A Si dangling bond (backed by two Si and one Ge, a centre of the Pb family) near the interface of SiO2/Si0.75Ge0.25(001) interface with the Si0.75Ge0.25 strained to Si (0.9 Å into the Si0.75Ge0.25 from interface 1, total charge +1, reaction: Si-H + H on an anion → bare Si + H2) was studied in HISS (remark: one path at one site in one model; an end point may not be fully relaxed; the same calculation in HSE06 missed its lab check), where its activated-complex energy relative to an isolated uncharged dangling bond, H2 in vacuum and a hole at the Si0.75Ge0.25 valence-band top equals 0.27 eV and its final-state energy minus the summed energies of the lone neutral dangling bond, gas-phase H2 and a hole at the Si0.75Ge0.25 valence band edge equals 0.16 eV. Within HSE06 on r2SCAN geometries, an O atom (neighbours Ga at 1.84 Å (which has 4 O), Zn at 1.96 Å (4 O), In at 2.04 Å (4 O); 2.08 Å from the defect) at an O vacancy (charge +1; the missing O was bonded to 2 In and 1 Ga; nearest metals In at 2.0 Å, In at 2.2 Å, Ga at 2.8 Å, Zn at 3.8 Å and Zn at 4.0 Å) in amorphous InGaZnO4 with a low mass density of 5.53 g cm⁻³ (remark: a learned potential made the glass; this form is never the stable one in HSE06) is found to have a spin-up minus spin-down s-electron count in the atomic PAW sphere of 0.005 electrons and a p component of the local spin magnetization in the PAW sphere of 0.043 electrons. Within r2SCAN+rVV10, baddeleyite-type TiO2 (stress-free, space group P21/c) (remark: not checked against measurements; the baddeleyite-type cell is probably only metastable; the baddeleyite-type cell's phonons weren't tested) is found to have an average Ti bond length of 1.991 Å and an effective coordination number of Ti of 6.5. Within detailed balance with unit sticking on rev-vdW-DF2, RhCp(CO)2 adsorbed on Si-terminated MnP-type RhSi(011) (axes b < a < c) (remark: this method missed its lab check on binding energies; some starts fell apart, so it may be short-lived) is found to have a log10 k_des(200 °C) in s⁻¹ of -2.0, a log10 k_des(300 °C) in s⁻¹ of 1.5 and a log10 k_des(400 °C) in s⁻¹ of 3.9.